Calculated properties

hybrid DFT (HSE06) predicts that BaCaMgMoO6 (F-43m) has a volume per atom of 12 Å³ per atom.
r2SCAN+SOC predicts that a neutral aluminum monovacancy (V_Al) in InAlBSb3 (Imm2) (30-atom cell) has an electronic DOS in a window of about ±0.4 eV centered on the Fermi energy of 0.237 states/eV per atom.
DFT (r2SCAN) gives Si3Ge2Sn (I-4m2) a volume per atom of 23 Å³ per atom.
DFT (r2SCAN) predicts that Zn2CdBeS2Te2 (Pm) has a volume per atom of 24 Å³ per atom.